Simulation summary

At the PBEsol+DMFT level, a neutral O-site vacancy (site 2 of 4) in Sr3Zr2RuO9 (#123) (30-atom cell) shows a maximum PM-phase persistent d-shell moment of 0.623 μ_B and a largest instantaneous d-shell magnetic moment of 1.349 μ_B.
At the DFT (r2SCAN) level, a sheet of SnTe (Pnma) (3 layers) shows an ionisation energy of 4.3 eV.